First-principles data

* (100)-oriented Si0.5Ge0.5 with a 2×1 surface whose dimer atoms each carry one H, etch step (*Ge)(*Si)(*SiH)GeH + H2O2(g) → (*Ge)(*SiH)GeH(OH) + *Si(OH) (H2O2 breaking the Ge-Si back bond), initial Ge coordination: H 1.54, Si 2.40, Si 2.46, Ge 2.44 Å, 2.40 Å bond broken, cell area 1.22 nm²: r2SCAN+rVV10 (remark: its k-points omit Γ, so the gap may be too wide; one random arrangement of the alloy) calculated thin-slab energy gap before the reaction step, taking surface states into account 1.68 eV, calculated thin-slab band gap including surface states after the reaction step and removal of any gaseous product 1.71 eV
* α-cristobalite SiO2(101) with a single-silanol density of 4.9 nm⁻², reaction Zn-O-H* + GaMe3 → Zn-O-GaMe2* + CH4 (next cycle's ligand exchange; following O-H* + ZnMe2 → O-ZnMe* + CH4 and then O-ZnMe* + H2O → O-Zn(OH)* + CH4; the grafted Zn is bonded to one O and one OH of the surface), simulation cell of area 1.63 nm²: HSE06-D3(BJ)//r2SCAN+rVV10 calculated E_LUMO − E_HOMO of the thin slab before the step (surface states counted) 6.74 eV, pre-reaction HOMO level of the slab relative to E_vac -8.38 eV, vacuum-referenced LUMO level of the slab prior to the reaction -1.64 eV, calculated electronic gap of the thin slab model with its surface states in the TS structure 5.29 eV, calculated band gap of the thin slab after the reaction step (surface states included, any gas-phase product removed) 5.65 eV, highest occupied level of the slab relative to the vacuum level after the reaction and removal of any gaseous product -7.11 eV
* bare GaAs(110) slab, etch step F2(g) → F (on 1 As) + F (on 1 Ga) (F2 breaking its F-F bond), in-plane cell area of 1.35 nm²: HSE06-D3(BJ)//r2SCAN+rVV10 (remark: its k-points omit Γ, so the gap may be too wide) calculated thin-slab energy gap before the reaction step, taking surface states into account 2.03 eV, E_HOMO (slab, before reaction, vs. vacuum) -5.70 eV, E_LUMO − E_vac of the slab before reaction -3.67 eV, calculated HOMO–LUMO gap of the thin slab with the reaction products adsorbed, including surface states 2.06 eV
* (-111) surface of monoclinic HfO2, hydroxylated with 2.3 terminal and 2.3 bridging OH per nm², reaction O-TiCl3* + H2O → O-TiCl2(OH)* + HCl (co-reactant's ligand exchange; following O-H* + TiCl4 → O-TiCl3* + HCl; the grafted Ti is bonded to two O of the surface), simulation cell of area 1.31 nm²: HSE06-D3(BJ)//r2SCAN+rVV10 calculated E_LUMO − E_HOMO of the thin slab before the step (surface states counted) 4.67 eV, pre-reaction HOMO level of the slab relative to E_vac -8.53 eV, vacuum-referenced LUMO level of the slab prior to the reaction -3.86 eV, calculated band gap of the thin slab after the reaction step (surface states included, any gas-phase product removed) 5.24 eV, highest occupied level of the slab relative to the vacuum level after the reaction and removal of any gaseous product -7.85 eV, slab ε_LUMO referenced to the vacuum level (after the step, any evolved gas removed) -2.61 eV
* hydrogen-terminated 4H-SiC(0001) with one Si-H bond per top-layer Si atom, etch step (*C)3Si• + CHF3(g) → (*C)3SiF + CHF2(g) (the dangling bond taking F from CHF3), in-plane cell area of 0.98 nm²: r2SCAN+rVV10 (remark: on the hexagonally stacked one of this polytype's two terraces) calculated thin-slab energy gap before the reaction step, taking surface states into account 1.74 eV, calculated thin-slab bandgap (transition state, surface states included) 0.72 eV, calculated thin-slab band gap including surface states after the reaction step and removal of any gaseous product 2.82 eV
* fluorinated bixbyite In2O3(111), with 10.1 F per nm², etch step *InF4 + *O + HF(g) + H2O(g) → *InF4-F + *O-H + H2O(g) (HF splitting its H-F bond over InF4 and O, with H2O as the proton's relay), 1.78 nm² cell: HSE06-D3(BJ)//r2SCAN+rVV10 (remark: one edge is a state of the slab's back; the surface has many forms, and lower ones may exist) calculated thin-slab energy gap before the reaction step, taking surface states into account 2.50 eV, E_HOMO (slab, before reaction, vs. vacuum) -8.45 eV, E_LUMO − E_vac of the slab before reaction -5.96 eV
* H-terminated Ge(111) (one H per surface Ge atom), etch step (*Ge)SiBr3 + HF(g) + H2O(g) → *GeH + H2O(g) + SiBr3F(g) (HF breaking the last Si-Ge back bond, with H2O as the proton's relay), in-plane cell area of 1.25 nm²: HSE06-D3(BJ)//r2SCAN+rVV10 (remark: its k-points omit Γ, so the gap may be too wide; the saddle covers only a later part of the step) calculated thin-slab bandgap (transition state, surface states included) 1.54 eV
* β-Si3N4(0001) slab with 6.0 NH2 and 6.0 NH surface sites per nm², reaction N-H* + Si(OMe)4 → N-Si(OMe)3* + MeOH (first ligand exchange), simulation cell of area 1.50 nm²: r2SCAN+rVV10 calculated E_LUMO − E_HOMO of the thin slab before the step (surface states counted) 3.70 eV, calculated electronic gap of the thin slab model with its surface states in the TS structure 3.78 eV, calculated band gap of the thin slab after the reaction step (surface states included, any gas-phase product removed) 3.76 eV
* clean Si(100) p(2×2) with buckled dimers, reaction SiH(NMe2)3 → SiH(NMe2)2* + NMe2* (dissociative adsorption), simulation cell of area 1.18 nm²: HSE06-D3(BJ)//r2SCAN+rVV10 (remark: its k-points omit Γ, so the gap may be too wide) calculated E_LUMO − E_HOMO of the thin slab before the step (surface states counted) 0.80 eV, pre-reaction HOMO level of the slab relative to E_vac -5.50 eV, vacuum-referenced LUMO level of the slab prior to the reaction -4.70 eV, calculated electronic gap of the thin slab model with its surface states in the TS structure 0.63 eV
* pristine (10-10) facet of hexagonal wurtzite ZnO, etch step SOCl2(g) → Cl (on 2 Zn) + SOCl (on 1 O and 1 Zn), with the surface's Zn-O formed, and Zn-O parted (SOCl2 breaking its S-Cl bond), in-plane cell area of 1.34 nm²: HSE06-D3(BJ)//r2SCAN+rVV10 calculated thin-slab energy gap before the reaction step, taking surface states into account 2.51 eV, E_HOMO (slab, before reaction, vs. vacuum) -6.72 eV, E_LUMO − E_vac of the slab before reaction -4.22 eV
* α-Al2O3(0001) bearing 15.3 bridging OH per nm² (hydroxylated), reaction O-H* + Pt(MeCp)Me3 → O-Pt(MeCp)Me2* + CH4 (first ligand exchange), simulation cell of area 1.37 nm²: HSE06-D3(BJ)//r2SCAN+rVV10 calculated E_LUMO − E_HOMO of the thin slab before the step (surface states counted) 5.60 eV, pre-reaction HOMO level of the slab relative to E_vac -6.36 eV, vacuum-referenced LUMO level of the slab prior to the reaction -0.76 eV, calculated band gap of the thin slab after the reaction step (surface states included, any gas-phase product removed) 4.13 eV, highest occupied level of the slab relative to the vacuum level after the reaction and removal of any gaseous product -5.78 eV, slab ε_LUMO referenced to the vacuum level (after the step, any evolved gas removed) -1.65 eV